Formula; Space group; Method; Computed energy gap [eV]
MgAuF7; Imma, no. 74; HSE06; 3.62
K2HgTe2; Ibam, no. 72; HSE06; 1.82